DFT results

Crystal  Space group  Case  Theory  Remark  CBM depth below vacuum [eV]
rhombohedral Zr3TiS8  R-3m  two-dimensional structure, layer number N = 1  LDA  -  5.88
rhombohedral K4ZnSb2  R-3m  (11-20)-oriented surface, 11.9 Å thick layer  r2SCAN+rVV10  -  2.12
monoclinic Ca2Ti2SnO8  C2/m  (110)-oriented surface, 10.5 Å thick layer  TASK  -  2.22
AgAlO2  P63/mmc  (10-10) surface, 12.5 Å film  PBEsol  -  4.11
tetragonal B3N2P  I-4m2  (100)-oriented surface, 5.5 Å thick layer  rev-vdW-DF2  -  4.48
Rb2ZrBr6  -  (111)-oriented film, ca. 12 Å thick, in the ordered crystal's own setting, outermost Rb sites occupied by K  PBEsol  -  3.69
NaSnF2Br  P21/m  (010) surface, 8.1 Å film  PBEsol  -  2.33
monoclinic Cu2ZrSSeTe  C2/m  (001)-oriented surface, 7.0 Å thick layer  HSE06  -  3.62
Cu2InGaSe2Te2  C2  (100) surface, 11.8 Å film  HISS+SOC  -  3.54
InPbClI2  -  two-dimensional structure  r2SCAN  -  3.29
Ge2PtS2Te2  -  V_Pt× center in a sheet, 35-atom supercell  r2SCAN  -  5.37
MgZn2N2  P-3m1  (10-11) surface, 12.8 Å film  PBEsol  -  3.68
Cu2CrSe4  -  Al_Cu center in a sheet, 1 out of 8  HISS  doubtful  5.60
monoclinic Ba2GeO2Te2  P21/m  (010)-oriented surface, 12.8 Å thick layer  HSE06  -  3.34
BeZnS2  -  (11-20)-oriented film, thickness ≈ 7 Å, indexed as {110} in the underlying cubic cell, Se substituted for the outermost S  PBEsol+D3(BJ)  -  3.22
trigonal CaAlSiH  P3m1  (11-20)-oriented surface, 10.3 Å thick layer  HSE12  -  3.49